Simulation summary

Formula, Space group, Method, Result
monoclinic Sr₃CaRu₂O₉, "P2₁/c, No. 14", r2SCAN, nearest neighbours (Ru–O) 1.88 Å; nearest neighbours (Ca–O) 2.22 Å; nearest neighbours (Sr–O) 2.50 Å
C6H28As4N2O20Zn4, P-1, HSE06, calculated least direct gap 5.43 eV; calculated band gap with spin-orbit coupling 5.35 eV